* Ti2VC3 [P-3m1]: mBEEF formation energy per atom -0.81 eV per atom
* Ga2Al3P4As [Imm2], -1.2% biaxial strain in the (010) plane: r2SCAN calculated minimum direct energy gap 1.739 eV
* V2CN [P3m1], lattice parameters set to Ta2CN values: PBEsol wavenumber of the lowest-lying optical phonon at the Brillouin zone centre (negative if imaginary) 144.1 cm-1
* CrSbF6 [R-3], +1.5% shear strain between [1-100] and [0001]: r²SCAN+rVV10 largest atomic spin magnetic moment 2.566 Bohr magnetons